Compound & Symmetry & System & Method & Volume [Å³/atom] \\
\hline
O2 Ti5 & C2/c & - & r2SCAN meta-GGA & 12.9 \\
CuAl$_{0.5}$Ga$_{0.5}$Te$_{2}$ & I-42d & random solid solution & r2SCAN+rVV10 & 27.0 \\